| formula | space group | system | functional | result |
|---|---|---|---|---|
| ScAlO₃ | R3c | - | hybrid DFT (HSE06) | calculated minimum vertical band gap 6.737 eV |
| TaWS3Se | - | sheet, +2% uniaxial strain in its plane, at right angles to a shortest lattice vector | DFT (PBEsol) | resulting in-plane strain in the transverse direction -0.477 % |